DFT-PBEsol gives the La2Au (013) surface (Pnma) an E_surf of 0.96 J/m^2.